compound, space group, method, bulk modulus [GPa]
TbRh4B4, #137, r2SCAN meta-GGA, 244
LaAu3Al3, #59, r2SCAN meta-GGA, 107
BaNd2FeS5, #140, r2SCAN meta-GGA, 67
La4Ga3Si, Pmm2, r2SCAN meta-GGA, 53
Li2Cu2TeO6, #12, r2SCAN meta-GGA, 78
Na2CuFeF7, #9, r2SCAN+U, 58
C20H18F4N2NiO6, #2, r2SCAN+rVV10, 16
LiZrIrSn, #216, r2SCAN meta-GGA, 150